Formula & Space group & System & Functional & Remark & Density of states within about 0.2 eV of the Fermi level [states/eV per atom] \\
\hline
AgPd$_5$S & P4/mmm & on the lattice of Pd5AgSe & HISS & doubtful & 0.343 \\